vdW-DF2 run on ZrCl4 on the bare nickel (100) surface, coverage 1.04 per nm², intact finished: closest bonding distance of adsorbate Zr to surface Ni = 2.36 Å